the aqueous cleavage of the Si-Br bond of Si(SiH3)3-Br (a cluster model of silicon after a halogen's etch) by F⁻, 4 further explicit waters, etchant at 1 mol/L, associative path by r²SCAN-D4/SMD//B3LYP-D4 (remark: this method missed its lab check; no saddle was found, so a constrained structure stands in for it) -> activation free energy from the separated reactants to the first transition state (Si–F bond formation) at 25 °C 25.7 kJ/mol, G(TS2) − G(separated reactants) for the Si–Br bond-breaking step at 25 °C -30.6 kJ/mol
aqueous-phase reaction of OH⁻ with SiH(SiH3)F-SiH3 (Si cluster model) that breaks the Si-Si bond, extra explicit waters: 3, etchant: 1 M, mechanism: associative by PBE0-D3(BJ)/SMD//B3LYP-D4 (remark: this method missed its lab check) -> relative Gibbs free energy of TS1 (Si-O bond forming and 2 H transfers, 25 °C, separated reactants set to zero) 32.2 kJ/mol
the aqueous cleavage of the Si-O bond of SiH(CH3)2-OSiH3 (a cluster model of a silylated oxide or low-k film) by HF, 3 further explicit waters, etchant at 1 mol/L, associative path by ωB97M-V/C-PCM//B3LYP-D4 (remark: this method missed its lab check; in ωB97M-V/SMD it lies below a neighboring minimum, so is no barrier from that side) -> relative Gibbs free energy of TS1 (Si-F bond forming and 2 H transfers, 25 °C, separated reactants set to zero) 89.5 kJ/mol
Ge–Ge bond oxidation in Ge(OH)2F-GeH3 (a germanium cluster model) by H2O2 in aqueous solution, multistep oxidation in 1 M etchant with 3 extra explicit solvent waters by LC-ωPBE-D3(BJ)/SMD//B3LYP-D4 (remark: this method missed its lab check; in ωB97M-V/SMD it lies below a neighboring minimum, so is no barrier from that side) -> ΔG‡(TS1) vs. separated reactants (Ge–O formation + H transfer, 25 °C) 50.0 kJ/mol
cleavage of the Si–O bond by HF in water for the Si(GeH3)3-OH cluster model of SiGe, extra explicit waters: 3, etchant: 1 M, mechanism: associative by PBE0-D3(BJ)/SMD//B3LYP-D4 (remark: this method missed its lab check; in ωB97M-V/SMD it lies below a neighboring minimum, so is no barrier from that side) -> relative Gibbs free energy of TS1 (Si-F bond forming and 2 H transfers, 25 °C, separated reactants set to zero) 57.1 kJ/mol
the aqueous cleavage of the Si-C bond of SiF3-CH=CH2 (a cluster model of a low-k film, as made or after a plasma) by OH⁻, 3 further explicit waters, etchant at 1 mol/L, associative path by PBE0-D3(BJ)/SMD//B3LYP-D4 (remark: this method missed its lab check; no saddle was found, so a constrained structure stands in for it; in ωB97M-V/SMD it lies below a neighboring minimum, so is no barrier from that side) -> ΔG‡(TS1) vs. separated reactants (Si–O formation + H transfer, 25 °C) 34.9 kJ/mol
Ge–Si bond cleavage in GeH2(SiH3)-SiH3 (a cluster model of SiGe) by OH⁻ in aqueous solution, 4 extra explicit H2O, [etchant] = 1 M, direct route, no adduct by ωB97M-V/SMD//B3LYP-D4 (remark: this method missed its lab check; no saddle was found, so a constrained structure stands in for it) -> ΔG_TS1 vs. isolated reactants (Ge-O forms, Ge-Si breaks, H transfer, 25 °C) 115.7 kJ/mol
Si–N bond cleavage in SiF3-NHBH2 (a cluster model of SiBN) by HF2⁻ in aqueous solution, extra explicit waters: 3, etchant: 1 M, mechanism: associative by PBE0-D3(BJ)/SMD//B3LYP-D4 (remark: this method missed its lab check; no saddle was found, so a constrained structure stands in for it) -> activation free energy from the separated reactants to the first transition state (Si–F bond formation) at 25 °C 27.3 kJ/mol
aqueous oxidation of the Si-Si bond of SiH-Si at a corner of a ten-atom cage cut from silicon and capped with H, as on a (111) face (a cluster model of silicon) by peracetic acid with HF, nonconcerted oxidation, 3 additional explicit H₂O, 1 M preformed etchant complex by ωB97M-V/SMD//B3LYP-D4 (remark: this method missed its lab check; in ωB97M-V/SMD it lies below a neighboring minimum, so is no barrier from that side) -> ΔG‡(TS1) vs. separated reactants (Si–O formation + H transfer, 25 °C) 103.3 kJ/mol
water-induced Si–N bond scission in aqueous SiF3-NHBH2 (a molecular model of SiBN), neat H₂O, associative path, 3 added explicit H₂O by ωB97M-V/C-PCM//B3LYP-D4 (remark: this method missed its lab check; no saddle was found, so a constrained structure stands in for it; in ωB97M-V/SMD it lies below a neighboring minimum, so is no barrier from that side) -> activation free energy from the separated reactants to the first transition state (Si–O bond formation) at 25 °C 34.4 kJ/mol
wet chemical oxidation of the Ga-P bond in GaP (cluster model Ga(OH)2(H2O)-PH2) by aqueous Cl2, multistep oxidation in 1 M etchant with 3 extra explicit solvent waters by ωB97M-V/SMD//B3LYP-D4 (remark: this method missed its lab check; no saddle was found, so a constrained structure stands in for it; includes the metal's uptake of water; the metal may hold too few waters) -> G(TS1) − G(separated reactants) for P–Cl formation and Cl–Cl scission at 25 °C 0.5 kJ/mol
aqueous-phase reaction of F⁻ with the hafnium silicate model cluster Si(OH)3–OHf(OH)3 that breaks the Si–O bond, extra explicit waters: 3, etchant: 1 M, mechanism: associative by ωB97M-V/SMD//B3LYP-D4 (remark: this method missed its lab check; includes the metal's uptake of water; the metal may hold too few waters; forms with a further bridge, which can be much lower, were left out) -> activation free energy from the separated reactants to the first transition state (Si–F bond formation) at 25 °C -10.5 kJ/mol, Gibbs free energy of the first intermediate (adduct) relative to the separated reactants at 25 °C -16.2 kJ/mol, relative Gibbs energy of TS2 (2 H transfers, 25 °C, separated reactants = 0) 14.5 kJ/mol, ΔG(IM2) relative to isolated reactants (adduct, T = 25 °C) -21.2 kJ/mol, ΔG‡ for Si-O bond cleavage via TS3 measured from the separated reactants at 25 °C -2.9 kJ/mol
SiH(SiH3)F-H + F⁻ (aqueous Si-H cleavage, Si cluster model), extra explicit waters: 3, etchant: 1 M, mechanism: associative by r²SCAN-D4/SMD//B3LYP-D4 (remark: this method missed its lab check; no saddle was found, so a constrained structure stands in for it) -> activation free energy from the separated reactants to the first transition state (Si–F bond formation) at 25 °C 28.9 kJ/mol
OH⁻(aq) with N(CH3)4⁺(aq) cleaving the Si-Si bond of SiHF-Si on an edge of a ten-atom silicon cluster capped with H modelling a (100) surface, associative mechanism, 3 additional explicit waters, preformed etchant complex at 1 mol/L by PBE0-D3(BJ)/SMD//B3LYP-D4 (remark: this method missed its lab check; no saddle was found, so a constrained structure stands in for it) -> ΔG‡(TS1) vs. separated reactants (Si–O formation + H transfer, 25 °C) 30.1 kJ/mol, G(TS2) − G(separated reactants) for the Si–Si bond-breaking step at 25 °C -12.1 kJ/mol
aqueous cleavage of the Ge-O bond of GeH2(GeH3)-OH (a cluster model of germanium) by acid hydrolysis with H3O⁺, extra explicit waters: 3, etchant: 1 M, mechanism: associative by LC-ωPBE-D3(BJ)/SMD//B3LYP-D4 (remark: this method missed its lab check; no saddle was found, so a constrained structure stands in for it) -> activation free energy from the separated reactants to the first transition state (Ge–O bond formation) at 25 °C 29.6 kJ/mol, G(TS2) − G(separated reactants) for the Ge–O bond-breaking step at 25 °C 26.9 kJ/mol
aqueous-phase Si–Cl cleavage through HF attack on a Si(SiH3)3–Cl cluster representing silicon after halogen etching, extra explicit waters: 3, etchant: 1 M, mechanism: associative by ωB97M-V/C-PCM//B3LYP-D4 (remark: this method missed its lab check) -> ΔG‡(TS1) vs. separated reactants (Si–F formation + H transfer, 25 °C) 34.2 kJ/mol, ΔG(INT) vs. separated reactants (adduct, 25 °C) 21.5 kJ/mol, relative free energy of the product complex (PC) at 25 °C, with the sum of the isolated reactants set to zero 7.3 kJ/mol
the aqueous cleavage of the Si-O bond of SiH2(GeH3)-OH (a cluster model of SiGe) by water, 3 further explicit waters, in pure water, associative path by ωB97M-V/C-PCM//B3LYP-D4 (remark: this method missed its lab check; in ωB97M-V/SMD it lies below a neighboring minimum, so is no barrier from that side) -> relative Gibbs free energy of TS1 (Si-O bond forming and 2 H transfers, 25 °C, separated reactants set to zero) 97.3 kJ/mol, ΔG‡ of TS2 (Si–O scission with 2 H transfers, 25 °C) measured from the separated reactants 96.5 kJ/mol
the aqueous cleavage of the Si-O bond of Si(OH)3-OSi(NH2)3 (a cluster model of silicon oxynitride) by water, 3 further explicit waters, in pure water, associative path by ωB97M-V/C-PCM//B3LYP-D4 (remark: this method missed its lab check; in ωB97M-V/SMD it lies below a neighboring minimum, so is no barrier from that side) -> activation free energy from the separated reactants to the first transition state (Si–O bond formation) at 25 °C 60.6 kJ/mol
oxidative attack of aqueous HO2⁻ on the Si–Ge bond of the Si(OH)2F–GeH3 cluster model of SiGe, multistep oxidation in 1 M etchant with 3 extra explicit solvent waters by LC-ωPBE-D3(BJ)/SMD//B3LYP-D4 (remark: this method missed its lab check; the vibrations don't confirm a saddle) -> activation free energy from the separated reactants to the first transition state (Si–O bond formation) at 25 °C 16.5 kJ/mol
the aqueous cleavage of the In-O bond of In(OH)2(H2O)-OSn(OH)3 (a cluster model of an oxide of In, Ga, Zn or Sn, such as IGZO or ITO) by HCl, 3 further explicit waters, etchant at 1 mol/L, its parts already together, a path on which the metal first binds the new group by ωB97M-V/SMD//B3LYP-D4 (remark: this method missed its lab check; includes the metal's uptake of water; the metal may hold too few waters; forms with a further bridge, which can be much lower, were left out) -> activation free energy from the separated reactants to the first transition state (In–Cl bond formation) at 25 °C -108.2 kJ/mol, relative free energy of the product complex (PC) at 25 °C, with the sum of the isolated reactants set to zero -128.8 kJ/mol
GeH(GeH3)2-GeH3 + F⁻ + NH4⁺ in water, Ge-Ge bond cleavage (cluster model of germanium), reactants plus 3 explicit H2O, preformed etchant complex conc. 1 M, direct non-adduct route by ωB97M-V/C-PCM//B3LYP-D4 (remark: this method missed its lab check; no saddle was found, so a constrained structure stands in for it; in ωB97M-V/SMD it lies below a neighboring minimum, so is no barrier from that side) -> G_rel of the first TS (Ge-F forming, Ge-Ge breaking) at 25 °C, referenced to the free reactants 151.0 kJ/mol
the aqueous cleavage of the Si-Si bond of SiH(OSiH3)(SiH3)-SiH3 (a cluster model of silicon's native oxide) by HF2⁻, 3 further explicit waters, etchant at 1 mol/L, associative path by ωB97M-V/SMD//B3LYP-D4 (remark: this method missed its lab check; no saddle was found, so a constrained structure stands in for it; in ωB97M-V/SMD it lies below a neighboring minimum, so is no barrier from that side) -> activation free energy from the separated reactants to the first transition state (Si–F bond formation) at 25 °C 32.0 kJ/mol
aqueous cleavage of the Ge-Ge bond of GeH-Ge at a corner of a ten-atom cage cut from germanium and capped with H, as on a (111) face (a cluster model of germanium) by F⁻, 3 extra explicit H2O, [etchant] = 1 M, direct route, no adduct by ωB97M-V/SMD//B3LYP-D4 (remark: this method missed its lab check; no saddle was found, so a constrained structure stands in for it) -> G_rel of the first TS (Ge-F forming, Ge-Ge breaking) at 25 °C, referenced to the free reactants 141.9 kJ/mol
wet chemical oxidation of the In-As bond in InAs (cluster model In(OH)2(H2O)-AsH2) by aqueous Br2, multistep oxidation in 1 M etchant with 3 extra explicit solvent waters by ωB97M-V/C-PCM//B3LYP-D4 (remark: this method missed its lab check; no saddle was found, so a constrained structure stands in for it; includes the metal's uptake of water; the metal may hold too few waters) -> G(TS1) − G(separated reactants) for As–Br formation and Br–Br scission at 25 °C -11.2 kJ/mol
aqueous cleavage of the Si-F bond of Si(OSiH3)3-F (a cluster model of fluorinated SiO2) by OH⁻, extra explicit waters: 3, etchant: 1 M, mechanism: associative by ωB97M-V/C-PCM//B3LYP-D4 (remark: this method missed its lab check; no saddle was found, so a constrained structure stands in for it) -> activation free energy from the separated reactants to the first transition state (Si–O bond formation) at 25 °C 39.3 kJ/mol
Si–O bond cleavage in SiF3-OSiH3 (a cluster model of SiO2) by HF2⁻ in aqueous solution, extra explicit waters: 2, etchant: 1 M, mechanism: associative by PBE0-D3(BJ)/SMD//B3LYP-D4 (remark: this method missed its lab check; no saddle was found, so a constrained structure stands in for it) -> activation free energy from the separated reactants to the first transition state (Si–F bond formation) at 25 °C 30.4 kJ/mol
Si–O bond cleavage in SiH3-OH by H2O in the aqueous phase, neat H₂O, associative path, 3 added explicit H₂O by LC-ωPBE-D3(BJ)/SMD//B3LYP-D4 (remark: this method missed its lab check; in ωB97M-V/SMD it lies below a neighboring minimum, so is no barrier from that side) -> relative Gibbs free energy of TS1 (Si-O bond forming and 2 H transfers, 25 °C, separated reactants set to zero) 88.8 kJ/mol, ΔG‡ of TS2 (Si–O scission with 2 H transfers, 25 °C) measured from the separated reactants 88.2 kJ/mol
scission of the Si–P linkage in SiF3–PH2 (cluster representing Si:P) by the OH⁻ anion in water, extra explicit waters: 3, etchant: 1 M, mechanism: associative by ωB97M-V/SMD//B3LYP-D4 (remark: this method missed its lab check; no saddle was found, so a constrained structure stands in for it) -> ΔG‡(TS1) vs. separated reactants (Si–O formation + H transfer, 25 °C) 37.0 kJ/mol
the aqueous cleavage of the Si-O bond of SiF3-OSiH3 (a cluster model of SiO2) by OH⁻, 1 further explicit water, etchant at 1 mol/L, associative path by LC-ωPBE-D3(BJ)/SMD//B3LYP-D4 (remark: this method missed its lab check; no saddle was found, so a constrained structure stands in for it; with so few waters the separated reactants lie too high, so the etchant seems too reactive) -> ΔG‡(TS1) vs. separated reactants (Si–O formation + H transfer, 25 °C) 31.6 kJ/mol
the aqueous cleavage of the Si-N bond of SiF3-NHSiH3 (a cluster model of silicon nitride) by OH⁻, 4 further explicit waters, etchant at 1 mol/L, associative path by r²SCAN-D4/SMD//B3LYP-D4 (remark: this method missed its lab check; the vibrations don't confirm a saddle) -> ΔG‡(TS1) vs. separated reactants (Si–O formation + H transfer, 25 °C) 20.5 kJ/mol
Si–O bond cleavage in SiF3-OSi(OH)3 (a cluster model of SiO2) by HF2⁻ in aqueous solution, extra explicit waters: 4, etchant: 1 M, mechanism: associative by LC-ωPBE-D3(BJ)/SMD//B3LYP-D4 (remark: this method missed its lab check; in ωB97M-V/SMD it lies below a neighboring minimum, so is no barrier from that side) -> ΔG‡(TS1) vs. separated reactants (Si–F formation + H transfer, 25 °C) 9.4 kJ/mol, free energy of the H-transfer transition state TS3 relative to the isolated reactants at 25 °C -37.2 kJ/mol
the aqueous cleavage of the Si-O bond of Si(OH)3-OH by acid hydrolysis with H3O⁺, 6 further explicit waters, etchant at 1 mol/L, associative path by PBE0-D3(BJ)/SMD//B3LYP-D4 (remark: this method missed its lab check; in ωB97M-V/SMD it lies below a neighboring minimum, so is no barrier from that side; probably too high, as the hydronium must stay beside the bond) -> ΔG‡(TS1) vs. separated reactants (Si–O formation + H transfer, 25 °C) 63.0 kJ/mol, ΔG of TS2 vs. separated reactants (H transfer, 25 °C) 58.7 kJ/mol